Relaxed structures from a DFT study of these cases:
- an O vacancy with added N near the interface of orthorhombic HfO2(100) on amorphous SiO2
- an O vacancy near the interface of orthorhombic HfO2(100) on amorphous SiO2

They can include metastable forms and reference structures, such as a clean host or a free molecule. Learned potentials proposed many of the starting structures, and made any amorphous part.

A periodic cell (Hf50NO173Si37, charge +5), relaxed in r2SCAN:
261
Lattice="11.2608 0 0 0.0512 11.2991 0 0 0 25.829" pbc="T T T"
O 11.11 10.253 0.024
O 6.669 1.092 0.101
O 2.814 6.032 0.112
O 4.885 7.681 0.192
O 9.234 1.886 0.253
O 0.282 6.747 0.289
O 7.198 8.842 0.276
O 4.818 4.129 0.41
O 2.411 10.926 0.355
Hf 1.051 4.935 0.834
Hf 2.408 1.837 0.879
Hf 9.054 4.092 0.873
Hf 3.51 9.292 1.004
Hf 11.228 8.574 1.117
Hf 4.582 5.893 1.184
Hf 6.782 10.703 1.189
Hf 5.874 2.781 1.295
Hf 10.409 0.612 1.381
Hf 8.177 7.377 1.362
O 8.732 10.687 1.742
O 4.218 1.583 1.765
O 10.847 3.686 1.799
O 6.51 6.18 1.849
O 1.823 8.421 1.872
O 0.935 1.093 2.43
O 7.668 3.325 2.377
O 2.022 3.405 2.403
O 5.344 10.067 2.395
O 9.891 7.9 2.516
O 3.269 5.584 2.638
O 8.843 5.585 2.558
O 4.139 7.916 2.638
O 10.997 10.184 2.645
O 6.478 1.022 2.686
O 0.73 6.099 2.939
O 7.486 8.573 3.026
O 3.02 10.675 3.014
O 9.764 1.617 3.096
O 5.305 3.925 3.054
Hf 4.599 0.515 3.534
Hf 0.271 2.84 3.525
Hf 2.395 7.293 3.534
Hf 7.012 5.093 3.563
Hf 9.224 9.66 3.631
Hf 7.922 1.817 3.934
Hf 3.424 4.052 3.933
Hf 10.261 6.278 3.938
Hf 5.623 8.558 3.911
Hf 1.26 10.836 3.911
O 3.468 1.947 4.445
O 10.305 4.216 4.493
O 5.806 6.488 4.487
O 1.267 8.744 4.505
O 8.067 11.056 4.508
O 0.514 1.29 5.001
O 7.289 3.564 5.027
O 9.54 8.077 5.025
O 5.049 10.323 5.015
O 2.747 5.809 5.089
O 1.663 3.548 5.188
O 8.428 5.812 5.199
O 10.658 10.343 5.218
O 6.14 1.309 5.267
O 3.948 8.051 5.281
O 9.119 2.02 5.744
O 4.652 4.248 5.714
O 0.155 6.506 5.726
O 6.921 8.793 5.714
O 2.444 11.033 5.726
Hf 2.295 1.795 6.174
Hf 9.099 4.07 6.187
Hf 4.583 6.3 6.195
Hf 0.061 8.602 6.174
Hf 6.843 10.858 6.181
Hf 10.334 0.631 6.511
Hf 5.892 2.895 6.549
Hf 8.109 7.398 6.513
Hf 1.367 5.12 6.558
Hf 3.659 9.647 6.553
O 6.404 6.233 7.149
O 1.895 8.538 7.145
O 4.121 1.783 7.157
O 10.898 3.968 7.152
O 8.641 10.791 7.15
O 0.828 1.151 7.574
O 9.862 7.947 7.633
O 7.649 3.45 7.692
O 3.141 5.655 7.671
O 5.428 10.22 7.658
O 8.794 5.675 7.841
O 11.008 10.171 7.783
O 6.532 1.196 7.894
O 1.993 3.381 7.887
O 4.258 7.972 7.939
O 9.758 1.74 8.416
O 5.296 3.968 8.399
O 0.756 6.256 8.365
O 7.53 8.511 8.384
O 3.092 10.804 8.356
Hf 4.741 0.706 8.775
Hf 0.164 2.908 8.845
Hf 7.003 5.182 8.83
Hf 2.415 7.433 8.769
Hf 9.196 9.725 8.788
Hf 1.21 10.875 9.03
Hf 3.462 4.042 9.17
Hf 10.16 6.428 9.151
Hf 5.737 8.678 9.21
Hf 7.927 1.924 9.257
O 5.784 6.589 9.757
O 1.269 8.791 9.759
O 3.585 1.992 9.909
O 10.384 4.409 9.871
O 8.148 11.177 9.881
O 0.628 1.3 10.113
O 2.768 5.843 10.234
O 9.593 8.157 10.25
O 5.141 10.507 10.247
O 10.656 10.422 10.338
O 7.357 3.704 10.387
O 8.385 5.984 10.452
O 6.232 1.47 10.594
O 1.678 3.576 10.568
O 4.018 8.212 10.681
O 2.269 10.989 10.925
O 4.667 4.274 11.016
O 9.238 2.208 11.122
O 6.936 8.93 11.079
O 0.2 6.641 11.165
Hf 4.543 6.279 11.275
Hf 11.211 8.705 11.343
Hf 2.243 1.67 11.39
Hf 9.084 4.272 11.472
Hf 3.827 10.008 11.647
Hf 6.95 10.975 11.608
Hf 10.174 0.538 11.706
Hf 1.403 5.218 11.717
Hf 6.022 2.986 12.033
Hf 8.051 7.493 11.984
O 2.143 8.769 12.223
O 6.091 6.346 12.487
O 8.635 11.089 12.549
O 0.469 1.584 12.631
O 10.982 4.168 12.591
O 3.543 0.717 12.783
O 2.851 6.177 12.944
O 9.747 8.202 12.86
O 8.746 5.727 12.983
O 11.057 10.197 12.998
O 6.159 1.167 13.074
O 5.239 10.219 13.088
O 7.65 3.612 13.183
O 2.006 3.504 13.271
Si 0.417 2.977 13.445
O 4.585 3.246 13.438
N 1.714 8.621 13.368
Si 4.872 0.426 13.75
O 7.224 8.023 13.808
Si 6.152 6.887 14.07
Si 10.167 9.256 14.051
Si 8.037 4.88 14.212
O 2.317 9.295 14.265
Si 3.319 3.475 14.37
O 4.634 7.217 14.541
Si 3.258 6.36 14.571
O 6.697 5.57 14.83
O 11.101 2.712 14.855
O 11.243 8.505 15.037
O 3.342 4.88 15.143
O 9.004 9.643 15.077
O 4.681 0.565 15.342
O 2.868 2.309 15.377
O 9.061 4.817 15.433
O 2.203 7.124 15.538
Si 1.431 8.513 15.68
O 0.379 0.272 15.983
Si 11.089 1.793 16.2
Si 4.058 1.736 16.355
O 9.295 7.332 16.41
O 9.529 1.627 16.518
O 5.065 3.008 16.465
Si 8.949 8.93 16.579
Si 9.429 5.747 16.757
O 1.512 9.432 16.958
O 0.637 2.707 17.247
O 10.879 5.161 17.188
O 7.482 2.964 17.313
O 7.505 9.139 17.287
Si 0.283 10.528 17.254
O 10.156 9.698 17.367
Si 6.013 3.45 17.73
O 3.564 1.326 17.831
Si 8.745 2.134 17.844
O 8.517 5.443 18.014
Si 11.13 3.838 18.137
O 6.005 5.025 18.111
O 0.401 0.18 18.53
O 8.288 0.823 18.633
O 9.769 3.103 18.65
Si 6.901 8.86 18.807
Si 7.242 5.734 18.939
O 5.513 2.583 18.985
O 7.185 7.316 19.104
O 5.312 9.013 19.141
Si 4.154 1.78 19.326
O 0.784 4.253 19.361
O 1.281 6.875 19.639
O 0.641 9.387 19.844
O 7.682 9.855 19.798
Si 0.198 10.912 20.044
Si 8.424 11.266 19.998
O 4.551 0.458 20.125
O 3.237 2.668 20.335
O 7.449 5.07 20.386
Si 1.197 5.423 20.364
O 9.928 10.981 20.445
Si 1.505 8.224 20.516
O 3.045 8.694 20.508
Si 4.649 8.759 20.622
O 2.663 5.141 20.947
O 0.985 0.465 21.093
O 7.738 0.87 21.139
O 5.096 4.303 21.105
O 5.204 7.399 21.308
Si 3.579 3.904 21.373
O 0.162 5.509 21.609
Si 4.633 0.141 21.72
Si 6.57 4.6 21.658
O 5.097 9.888 21.704
O 0.879 7.996 22
O 7.223 3.256 22.242
O 3.215 0.336 22.407
Si 7.143 1.662 22.372
Si 1.659 0.648 22.529
O 5.631 1.12 22.534
Si 0.356 6.646 22.745
O 6.442 5.718 22.827
Si 5.447 6.994 22.854
O 3.42 3.665 22.98
O 1.407 2.135 23.118
O 4.047 6.72 23.617
O 10.263 6.75 23.614
O 1.139 10.882 23.623
O 8.038 1.352 23.703
O 6.18 8.182 23.715
O 1.538 6.279 23.781
Si 2.546 2.843 24.056
Si 2.758 6.977 24.581
O 3.341 1.746 24.93
O 2.578 8.497 25.132
Si 7.876 1.908 25.179
Si 10.089 6.425 25.193
Si 5.849 8.685 25.184
Si 1.1 11.077 25.197
O 1.877 3.572 25.419
O 10.596 4.762 25.433
O 7.392 3.412 25.561
O 5.176 10.114 25.579
O 0.569 1.252 25.74
O 8.56 5.878 25.785
O 9.601 7.979 25.801

A periodic cell (Hf50NO173Si37, charge +4, net moment 1 μB), relaxed in r2SCAN:
261
Lattice="11.2608 0 0 0.0512 11.2991 0 0 0 25.829" pbc="T T T"
O 11.12 10.246 0.027
O 6.673 1.092 0.114
O 2.826 6.027 0.122
O 4.896 7.673 0.199
O 9.239 1.89 0.268
O 0.294 6.749 0.299
O 7.206 8.842 0.282
O 4.822 4.129 0.419
O 2.416 10.921 0.366
Hf 2.407 1.835 0.896
Hf 9.058 4.096 0.893
Hf 1.059 4.937 0.857
Hf 3.518 9.289 1.02
Hf 11.234 8.574 1.134
Hf 4.589 5.889 1.206
Hf 6.785 10.702 1.205
Hf 5.874 2.783 1.313
Hf 10.412 0.611 1.392
Hf 8.181 7.376 1.375
O 8.735 10.688 1.748
O 4.219 1.583 1.775
O 10.851 3.683 1.809
O 6.519 6.176 1.856
O 1.831 8.418 1.877
O 0.937 1.09 2.434
O 7.67 3.323 2.391
O 2.022 3.4 2.413
O 5.342 10.063 2.403
O 9.893 7.899 2.529
O 3.26 5.579 2.645
O 8.847 5.584 2.564
O 4.145 7.906 2.638
O 6.476 1.019 2.698
O 10.996 10.184 2.651
O 0.73 6.099 2.944
O 7.487 8.576 3.031
O 3.022 10.672 3.022
O 9.764 1.614 3.103
O 5.304 3.934 3.057
Hf 0.269 2.838 3.543
Hf 4.599 0.512 3.552
Hf 7.017 5.092 3.583
Hf 2.402 7.293 3.552
Hf 9.227 9.658 3.649
Hf 5.625 8.556 3.924
Hf 1.26 10.833 3.924
Hf 7.922 1.815 3.953
Hf 3.424 4.052 3.953
Hf 10.264 6.277 3.955
O 3.472 1.946 4.455
O 10.302 4.214 4.497
O 5.803 6.488 4.486
O 1.254 8.741 4.5
O 8.066 11.052 4.52
O 0.512 1.285 5.003
O 7.284 3.562 5.036
O 9.537 8.077 5.036
O 5.048 10.32 5.026
O 2.745 5.806 5.095
O 1.664 3.542 5.195
O 8.43 5.811 5.202
O 10.659 10.34 5.223
O 6.141 1.303 5.28
O 3.939 8.05 5.265
O 9.117 2.018 5.749
O 4.65 4.245 5.72
O 0.154 6.503 5.73
O 6.914 8.788 5.723
O 2.444 11.029 5.726
Hf 2.293 1.79 6.193
Hf 9.093 4.072 6.206
Hf 4.58 6.306 6.211
Hf 0.06 8.6 6.191
Hf 6.842 10.855 6.207
Hf 10.324 0.624 6.527
Hf 8.108 7.397 6.537
Hf 5.881 2.887 6.571
Hf 1.364 5.116 6.575
Hf 3.657 9.643 6.561
O 10.898 3.956 7.148
O 6.412 6.214 7.136
O 1.907 8.522 7.122
O 4.114 1.771 7.178
O 8.636 10.781 7.162
O 0.821 1.145 7.571
O 9.869 7.943 7.643
O 7.648 3.438 7.695
O 3.144 5.643 7.668
O 5.426 10.214 7.682
O 8.802 5.672 7.844
O 10.994 10.173 7.785
O 6.518 1.187 7.908
O 1.985 3.374 7.893
O 4.27 7.953 7.899
O 9.749 1.731 8.417
O 5.293 3.96 8.4
O 0.765 6.247 8.36
O 7.531 8.496 8.392
O 3.079 10.793 8.354
Hf 4.732 0.685 8.817
Hf 7.009 5.179 8.836
Hf 2.428 7.433 8.774
Hf 9.194 9.708 8.822
Hf 0.156 2.901 8.856
Hf 1.197 10.86 9.038
Hf 3.459 4.026 9.179
Hf 10.176 6.441 9.175
Hf 5.718 8.678 9.225
Hf 7.921 1.913 9.274
O 5.785 6.573 9.736
O 1.222 8.783 9.681
O 3.565 1.983 9.92
O 10.369 4.398 9.858
O 8.126 11.167 9.886
O 0.622 1.293 10.105
O 2.764 5.829 10.219
O 9.605 8.155 10.272
O 5.056 10.488 10.304
O 7.343 3.7 10.389
O 8.383 5.979 10.442
O 10.654 10.411 10.362
O 6.206 1.464 10.59
O 1.668 3.571 10.58
O 4.035 8.192 10.585
O 2.232 10.96 10.938
O 4.668 4.267 11.007
O 9.221 2.213 11.119
O 0.173 6.616 11.135
O 6.922 8.925 11.062
Hf 4.538 6.272 11.267
Hf 2.217 1.644 11.399
Hf 11.289 8.709 11.398
Hf 9.079 4.27 11.465
Hf 6.88 10.962 11.613
Hf 10.131 0.514 11.726
Hf 1.407 5.223 11.716
Hf 3.715 9.915 11.724
Hf 6.007 2.987 12.042
Hf 8.085 7.51 11.957
O 2.149 8.522 12.027
O 6.103 6.355 12.458
O 0.441 1.609 12.62
O 10.968 4.186 12.582
O 8.558 11.123 12.55
O 3.489 0.704 12.803
O 2.918 6.111 12.908
O 9.755 8.237 12.853
O 8.749 5.74 12.971
O 10.991 10.287 13.01
O 6.101 1.167 13.07
O 5.197 10.206 13.102
O 7.64 3.626 13.188
N 1.58 8.424 13.197
O 1.98 3.528 13.29
Si 0.396 2.994 13.44
O 4.563 3.261 13.434
Si 4.822 0.414 13.75
O 7.237 8.044 13.774
Si 6.162 6.913 14.033
O 2.22 9.291 14.072
Si 10.169 9.289 14.052
Si 8.037 4.904 14.202
Si 3.304 3.512 14.373
Si 3.268 6.391 14.539
O 4.647 7.245 14.499
O 11.063 2.745 14.849
O 6.702 5.603 14.816
O 11.238 8.54 15.026
O 3.354 4.915 15.145
O 9 9.66 15.087
O 4.654 0.579 15.346
O 2.856 2.348 15.388
O 9.06 4.845 15.429
O 2.213 7.163 15.481
Si 1.503 8.606 15.493
O 0.37 0.313 15.943
Si 11.065 1.815 16.183
Si 4.045 1.758 16.351
O 9.317 7.351 16.429
O 9.508 1.634 16.522
O 5.058 3.027 16.466
Si 9 8.954 16.587
Si 9.435 5.765 16.756
O 1.596 9.491 16.813
O 0.612 2.711 17.247
O 10.872 5.162 17.203
Si 0.363 10.533 17.187
O 7.473 3.001 17.302
O 7.564 9.165 17.323
O 10.223 9.72 17.355
Si 6.003 3.479 17.724
O 3.567 1.346 17.834
Si 8.72 2.151 17.838
O 8.513 5.456 18.008
Si 11.114 3.838 18.145
O 5.998 5.053 18.117
O 0.537 0.148 18.489
O 8.219 0.854 18.627
O 9.75 3.102 18.659
Si 6.939 8.876 18.825
Si 7.246 5.75 18.939
O 5.512 2.613 18.987
O 7.213 7.33 19.131
O 5.344 9.022 19.148
Si 4.164 1.791 19.323
O 0.766 4.237 19.378
O 1.285 6.856 19.648
O 0.64 9.363 19.85
O 7.702 9.874 19.832
Si 0.254 10.908 19.992
Si 8.444 11.292 19.98
O 4.576 0.468 20.117
O 3.246 2.662 20.348
O 9.973 11.037 20.333
O 7.446 5.07 20.382
Si 1.193 5.408 20.374
Si 1.517 8.209 20.514
O 3.058 8.683 20.49
Si 4.661 8.758 20.616
O 2.66 5.126 20.956
O 1.014 0.438 21.086
O 5.097 4.303 21.127
O 7.816 0.881 21.166
O 5.213 7.402 21.313
Si 3.581 3.896 21.389
O 0.165 5.502 21.625
Si 4.65 0.147 21.712
Si 6.577 4.603 21.661
O 5.094 9.89 21.701
O 0.907 7.984 22.007
O 7.237 3.262 22.244
O 3.237 0.359 22.407
Si 7.174 1.667 22.377
Si 1.674 0.642 22.526
O 5.664 1.113 22.519
O 6.458 5.725 22.828
Si 0.373 6.642 22.758
Si 5.456 6.996 22.86
O 3.418 3.657 22.994
O 1.407 2.127 23.117
O 4.058 6.713 23.62
O 10.28 6.754 23.628
O 1.164 10.877 23.628
O 8.049 1.363 23.722
O 6.184 8.187 23.721
O 1.553 6.27 23.792
Si 2.538 2.836 24.069
Si 2.773 6.971 24.592
O 3.333 1.737 24.939
O 2.596 8.493 25.135
Si 7.879 1.912 25.199
Si 10.1 6.426 25.207
Si 5.855 8.683 25.195
Si 1.11 11.073 25.205
O 1.874 3.569 25.43
O 10.604 4.765 25.45
O 7.394 3.416 25.578
O 5.182 10.11 25.588
O 0.571 1.246 25.743
O 8.568 5.88 25.791
O 9.61 7.978 25.813

A periodic cell (Hf50NO173Si37, charge +5), relaxed in r2SCAN:
261
Lattice="11.2608 0 0 0.0512 11.2991 0 0 0 25.829" pbc="T T T"
O 11.113 10.246 0.023
O 6.671 1.079 0.096
O 2.812 6.024 0.121
O 9.235 1.87 0.24
O 4.883 7.672 0.193
O 0.277 6.736 0.295
O 7.194 8.832 0.269
O 4.819 4.118 0.405
O 2.413 10.918 0.359
Hf 1.049 4.923 0.83
Hf 2.412 1.829 0.875
Hf 9.053 4.079 0.868
Hf 3.509 9.283 1.01
Hf 11.226 8.566 1.116
Hf 4.584 5.88 1.183
Hf 6.783 10.693 1.189
Hf 5.876 2.769 1.29
Hf 10.41 0.605 1.379
Hf 8.174 7.37 1.362
O 8.734 10.676 1.739
O 4.22 1.574 1.764
O 10.845 3.674 1.796
O 6.51 6.172 1.847
O 1.819 8.413 1.875
O 0.938 1.085 2.429
O 7.67 3.316 2.372
O 2.022 3.398 2.397
O 5.346 10.06 2.4
O 9.89 7.892 2.516
O 3.274 5.577 2.638
O 8.842 5.577 2.556
O 4.136 7.912 2.643
O 10.998 10.176 2.647
O 6.48 1.014 2.682
O 0.73 6.089 2.939
O 5.306 3.917 3.048
O 7.484 8.566 3.025
O 3.022 10.666 3.017
O 9.764 1.608 3.092
Hf 4.602 0.506 3.535
Hf 0.272 2.831 3.523
Hf 2.392 7.283 3.533
Hf 7.011 5.084 3.56
Hf 9.224 9.652 3.631
Hf 7.923 1.809 3.931
Hf 3.425 4.042 3.929
Hf 10.26 6.27 3.936
Hf 5.622 8.553 3.916
Hf 1.262 10.829 3.913
O 3.467 1.937 4.443
O 10.306 4.208 4.491
O 5.806 6.481 4.484
O 1.274 8.737 4.513
O 8.068 11.049 4.508
O 0.515 1.282 5
O 7.29 3.555 5.024
O 9.541 8.07 5.022
O 5.047 10.316 5.021
O 2.747 5.8 5.084
O 1.662 3.541 5.181
O 8.428 5.805 5.195
O 10.661 10.334 5.221
O 6.14 1.3 5.261
O 3.95 8.043 5.295
O 9.121 2.012 5.742
O 4.651 4.237 5.708
O 0.155 6.501 5.725
O 6.923 8.789 5.713
O 2.444 11.023 5.732
Hf 2.298 1.787 6.175
Hf 9.099 4.063 6.185
Hf 4.583 6.287 6.192
Hf 0.063 8.594 6.176
Hf 6.843 10.853 6.182
Hf 10.334 0.624 6.512
Hf 5.891 2.883 6.546
Hf 8.11 7.393 6.509
Hf 1.366 5.112 6.551
Hf 3.656 9.64 6.565
O 6.403 6.232 7.145
O 8.646 10.78 7.147
O 4.124 1.77 7.159
O 10.895 3.967 7.154
O 1.886 8.543 7.175
O 0.828 1.14 7.573
O 9.858 7.943 7.63
O 7.648 3.446 7.689
O 3.138 5.646 7.658
O 5.432 10.21 7.665
O 8.794 5.67 7.835
O 11.015 10.156 7.793
O 6.535 1.188 7.886
O 1.987 3.371 7.867
O 4.253 7.968 7.955
O 9.753 1.737 8.412
O 5.298 3.965 8.388
O 0.756 6.26 8.366
O 7.529 8.502 8.386
O 3.092 10.793 8.374
Hf 4.749 0.692 8.79
Hf 0.167 2.898 8.843
Hf 7 5.18 8.822
Hf 2.424 7.415 8.78
Hf 9.195 9.721 8.79
Hf 1.21 10.865 9.037
Hf 3.46 4.017 9.149
Hf 10.16 6.427 9.144
Hf 5.741 8.67 9.215
Hf 7.923 1.924 9.255
O 5.772 6.582 9.752
O 3.556 1.971 9.877
O 10.405 4.418 9.88
O 1.347 8.782 9.852
O 8.146 11.179 9.874
O 0.62 1.281 10.099
O 2.774 5.805 10.207
O 9.623 8.153 10.249
O 10.658 10.404 10.325
O 5.101 10.483 10.261
O 7.351 3.709 10.389
O 8.388 5.983 10.435
O 1.661 3.558 10.538
O 6.209 1.466 10.579
O 3.966 8.161 10.719
O 4.652 4.235 10.999
O 2.221 10.958 10.987
O 9.229 2.22 11.108
O 6.93 8.928 11.054
O 0.216 6.659 11.186
Hf 4.541 6.231 11.278
Hf 2.245 1.671 11.387
Hf 11.239 8.718 11.366
Hf 9.088 4.276 11.469
Hf 3.754 9.922 11.635
Hf 6.917 10.978 11.601
Hf 10.159 0.537 11.676
Hf 1.392 5.201 11.687
Hf 8.061 7.498 11.944
Hf 6.032 2.999 12.04
O 6.129 6.312 12.45
O 8.615 11.091 12.526
O 0.459 1.592 12.607
O 10.984 4.166 12.601
O 3.592 0.882 12.749
O 9.725 8.25 12.821
O 2.858 6.167 12.871
O 2.008 8.705 12.902
O 8.773 5.75 12.973
O 5.229 10.275 13.03
O 11.044 10.256 12.96
O 6.197 1.202 13.077
O 2.026 3.501 13.234
O 7.674 3.634 13.176
Si 0.435 2.971 13.438
O 4.644 3.363 13.472
N 2.549 9.651 13.516
Si 4.88 0.48 13.709
O 7.221 8.046 13.757
Si 6.172 6.892 14.02
Si 10.158 9.306 13.996
Si 8.061 4.903 14.201
Si 3.332 3.527 14.354
O 4.645 7.235 14.44
Si 3.254 6.407 14.483
O 2.389 9.782 14.741
O 6.727 5.606 14.822
O 0.066 8.512 14.821
O 11.168 2.689 14.863
O 3.276 4.945 15.114
O 9.025 9.645 15.066
O 4.695 0.608 15.306
O 2.886 2.357 15.359
O 9.081 4.82 15.424
O 2.251 7.262 15.404
Si 1.405 8.578 15.649
O 0.361 0.234 16.025
Si 11.108 1.777 16.21
Si 4.078 1.774 16.327
O 5.075 3.052 16.448
O 9.359 7.339 16.363
O 9.538 1.652 16.5
Si 8.917 8.911 16.554
Si 9.46 5.753 16.741
O 1.339 9.318 17.04
O 10.904 5.152 17.172
O 7.453 9.063 17.237
O 0.651 2.684 17.267
O 7.493 2.997 17.291
Si 0.202 10.502 17.302
O 10.051 9.72 17.392
Si 6.026 3.484 17.713
O 3.587 1.35 17.802
Si 8.751 2.159 17.823
O 8.542 5.494 18.004
Si 11.145 3.835 18.133
O 6.029 5.057 18.1
O 0.334 0.165 18.565
O 8.29 0.85 18.611
O 9.77 3.124 18.639
Si 6.866 8.846 18.778
Si 7.265 5.75 18.941
O 5.525 2.613 18.966
O 7.198 7.327 19.15
O 5.275 8.977 19.109
Si 4.17 1.801 19.3
O 0.789 4.254 19.362
O 1.26 6.877 19.648
O 7.619 9.895 19.73
O 0.579 9.381 19.895
Si 8.377 11.287 19.972
O 4.571 0.478 20.095
Si 0.133 10.905 20.082
O 3.246 2.681 20.312
O 7.464 5.054 20.375
Si 1.191 5.423 20.369
Si 1.481 8.225 20.528
O 3.014 8.714 20.487
O 9.859 10.967 20.47
Si 4.619 8.755 20.6
O 2.658 5.146 20.951
O 0.913 0.479 21.117
O 7.682 0.9 21.102
O 5.094 4.323 21.09
O 5.161 7.4 21.303
Si 3.581 3.908 21.363
Si 6.569 4.608 21.647
O 0.157 5.496 21.615
Si 4.621 0.147 21.689
O 5.082 9.893 21.665
O 0.893 7.978 22.023
O 3.19 0.339 22.349
O 7.197 3.262 22.254
Si 7.114 1.667 22.365
Si 1.641 0.652 22.527
O 5.605 1.116 22.534
O 6.444 5.738 22.806
Si 0.357 6.628 22.756
Si 5.43 6.998 22.845
O 3.428 3.651 22.967
O 1.403 2.137 23.122
O 4.041 6.706 23.621
O 10.26 6.74 23.618
O 1.151 10.876 23.627
O 8.021 1.344 23.687
O 6.155 8.193 23.704
O 1.533 6.254 23.797
Si 2.552 2.837 24.051
Si 2.754 6.965 24.587
O 3.342 1.734 24.922
O 2.573 8.486 25.136
Si 7.875 1.894 25.167
Si 10.086 6.416 25.196
Si 5.841 8.68 25.182
Si 1.105 11.07 25.2
O 1.886 3.566 25.415
O 10.595 4.751 25.43
O 7.393 3.398 25.556
O 5.17 10.106 25.586
O 0.572 1.245 25.741
O 8.559 5.869 25.786
O 9.599 7.971 25.8
